Simulation summary

Task: estimate the r2SCAN+rVV10//rev-vdW-DF2 result for *BNB → *BN + *B over Mo(321) (remark: not checked against measurements).
Answer: reaction energy (each species adsorbed separately) -0.70 eV

Q: What does RPBE//rev-vdW-DF2 give for the reaction CHCHCH* + O* → CHCHC* + OH* on the Rh(211) surface (remark: not checked against measurements)?
A: The reaction energy (each species adsorbed separately) is -0.72 eV.

Task: estimate the optB88-vdW//rev-vdW-DF2 result for the surface reaction HF* + O* → OH* + F* on the Ru(0001) surface (remark: not checked against measurements).
Answer: reaction energy (each species adsorbed separately) -0.09 eV